Simulation summary

Calculations on Se_C in 3C-silicon carbide (q = +1, 1 unpaired spin, defect density 1e20 cm⁻³, without phonon-carrier scattering) with HSE06 (partly with r2SCAN force constants) + T-matrix and Boltzmann transport (remark: the same calculation in r2SCAN missed its lab check on dopants that give free carriers; the defect's scattering is probably a little low; leaves out scattering by the defect's spin or reorientation; may not be converged in the phonon mesh) yield a reduction of the lattice thermal conductivity at 300 K of 59 % and an added thermal resistivity at 300 K of 2.7 m K/kW.
With PBEsol (partly with r2SCAN force constants) + T-matrix and Boltzmann transport, we obtain for In_C in C (carbon) (space group Fd-3m) (charge state +1, 2 unpaired electrons, free-carrier scattering neglected, defect concentration 1 × 10²⁰ cm⁻³) (remark: the same calculation in r2SCAN missed its lab check on dopants that give free carriers; leaves out scattering by the defect's spin or reorientation; rough, as its spin state depends on the k-points) a reduction of the lattice thermal conductivity at 300 K of 84 % and an added thermal resistivity at 300 K of 2.4 m K/kW.
Calculations on W_B in cubic boron nitride (charge state +1, 2 unpaired electrons, free-carrier scattering neglected, defect concentration 1 × 10²⁰ cm⁻³) with PBEsol (partly with r2SCAN force constants) + T-matrix and Boltzmann transport (remark: the same calculation in r2SCAN missed its lab check on dopants that give free carriers; the defect's scattering is probably a little low; leaves out scattering by the defect's spin or reorientation; from a small supercell, whose images affect the defect strongly) yield a reduction of the lattice thermal conductivity at 300 K of 67 % and an added thermal resistivity at 300 K of 2.3 m K/kW.